Computed values

NiTi₃ (space group Pm3̄n) by EAM (force field) → volume per atom 16.2 Å³ per atom